Computed values

At the hybrid DFT (HSE06) level, the H$_{i}$-Sc$_{Hf}$ associate in ferroelectric orthorhombic hafnium oxide (charge -1, spin 1/2, about C1 symmetry, nucleus: H with 1 O at 1.03 Å, 2 Hf at 2.32 to 2.57 Å and 1 Sc at 2.39 Å, part of the defect and with the most spin) (remark: this charge is never the stable one; the electron may be partly the host's own) shows an isotropic ¹H hyperfine coupling a of 17.2 MHz, an axial ¹H hyperfine coupling b (A∥ = a + 2b) of 21.3 MHz, a net spin on the atom (in its Voronoi cell) of 0.258 electrons, a net s spin on the atom (in its PAW sphere) of 0.006 electrons and a net p spin on the atom (in its PAW sphere) of 0.017 electrons.